Simulation summary

* ScSi$_2$ (space group Cmcm): r²SCAN colour CIELAB (L*) 77, colour CIELAB (a*) 1, colour CIELAB (b*) 4, colour CIELAB (C*) 5
* Ba3InGaSi2 (space group Imm2): r²SCAN quadrupole coupling size (Ga) 5.81 MHz, highest NQR line (Ga) 2.98 MHz
* YScPd$_4$Sn$_2$ (space group R$\bar{3}$m): r²SCAN permittivity at 633 nm (ε1) -4.2, permittivity at 633 nm (ε2) 12
* ordered Sc$_3$Te$_{0.5}$Se$_{1.5}$ (space group P2$_1$/m): r²SCAN nearest neighbours (Sc–Se) 2.63 Å, nearest neighbours (Sc–Te) 2.90 Å
* VOCl$_3$ (space group Pnma): r2SCAN+rVV10 shear modulus 4.0 GPa, Young's modulus 10.5 GPa, Poisson ratio 0.31, density 2.33 g/cm³, hydrostatic bulk modulus 9.2 GPa, universal anisotropy index 5.3
* In$_4$GaBi$_2$ (space group Cmmm): r2SCAN+rVV10 interband ε2 (3 eV) 13, interband ε2 (5 eV) 2.5
* ordered SnTe$_{0.25}$Se$_{0.5}$S$_{0.25}$ (space group P2/m): r2SCAN+rVV10 nearest neighbours (Sn–Se) 2.95 Å, nearest neighbours (Sn–S) 2.97 Å, nearest neighbours (Sn–Te) 3.08 Å
* aragonite CaCO$_3$: r²SCAN electron density of states mass 1.1 m_e, effective density of conduction states at 300 K 2.7e+19 per cm³, distance to the next conduction band 0.55 eV, hole mass 1.7 m_e, hole density of states mass 4.5 m_e, effective density of valence states at 300 K 2.4e+20 per cm³
* Bi(N$_3$)$_3$ (space group P$\bar{1}$): r2SCAN shifted to the HSE06 gap + spin-orbit coupling computed onset above band gap 0.23 eV, onset of direct absorption at 10 per μm 3.23 eV, direct absorption at 589 nm 0.00 per μm, efficiency of an ideal solar cell 0.5 μm thick by direct absorption 8.2 %
* C$_{14}$H$_{17}$NO$_2$S$_3$ (space group P$\bar{1}$): HSE computed band gap 3.77 eV
* NiNb4C2S4 (space group P2/m): r²SCAN field gradient Vzz (Ni) -3.63 ×10²¹ V/m², field gradient's asymmetry (Ni) 0.23, quadrupole coupling size (Ni) 14.2 MHz, highest NQR line (Ni) 7.18 MHz
* Cu$_2$MgSi$_4$O$_{12}$ (space group P$\bar{1}$): r²SCAN elastic constant (C11) 279 GPa, elastic constant (C12) 60.1 GPa, elastic constant (C13) 62.0 GPa, elastic constant (C22) 136 GPa, elastic constant (C23) 54.7 GPa, elastic constant (C33) 208 GPa
* Th(AsO4)Cl (space group C2/m): r²SCAN elastic constant (C44) 13.1 GPa, elastic constant (C55) 35.4 GPa, elastic constant (C66) 9.5 GPa, elastic constant (C15) 15.6 GPa, elastic constant (C25) -0.9 GPa, elastic constant (C35) 3.9 GPa
* GeSi15 (space group P-1): r²SCAN bulk over shear modulus 1.40, longitudinal sound speed 8.58 km/s, transverse sound speed 5.19 km/s, mean sound speed 5.74 km/s, Debye temperature 626 K, minimum lattice thermal conductivity 1.4 W/(m K)
* C$_4$H$_4$FN$_3$O (space group P2$_1$/c): r2SCAN+rVV10 distance to the next valence band 0.00 eV
* Eu$_3$Rh$_2$B$_2$N$_3$ (space group I4/mmm): r²SCAN magnetisation 1.60 T, spin polarisation at Fermi level 86 %
* Ba$_3$Cu$_4$P$_4$ (space group P$\bar{3}$m1): r²SCAN states at the Fermi level per eV per atom of its element (Ba 5d) 0.25, states at the Fermi level per eV per atom of its element (Cu 3d) 0.30, states at the Fermi level per eV per atom of its element (P 3p) 0.66
* UPu6O12 (space group R-3): r²SCAN nearest neighbours (U–O) 2.17 Å, nearest neighbours (Pu–O) 2.28 Å
* monoclinic V$_2$O$_3$: r2SCAN+U shifted to the HSE06 gap refractive index at long wavelengths 2.45, electronic permittivity 5.98, refractive index at 589 nm 2.82, birefringence at long wavelengths 0.304, birefringence at 589 nm 0.793, onset of direct absorption at 1 per μm 2.21 eV
* C$_{14}$H$_{20}$O$_2$S (space group P1): HSE computed band gap 4.45 eV
* Zr3Mo (space group P4/mmm): r²SCAN electrons per atom (filled shells, Zr 4d) 3.1, band centre from the Fermi level (filled shells, Zr 4d) -1.42 eV, electrons per atom (filled shells, Mo 4d) 5.4, band centre from the Fermi level (filled shells, Mo 4d) -1.55 eV
* Na2Nb3Cl9 (space group C2/m): r²SCAN electron density of states mass 7.7 m_e, effective density of conduction states at 300 K 5.3e+20 per cm³, distance to the next conduction band 0.00 eV, hole mass 6.3 m_e, hole density of states mass 6.3 m_e, effective density of valence states at 300 K 4e+20 per cm³
* RuI$_2$Br (space group Ama2): r2SCAN+rVV10 energy of formation -0.22 eV/atom
* Nd3Ir (space group Pnma): r²SCAN net spin moment without 4f moments (with spin-orbit coupling) 0.20 μB per formula unit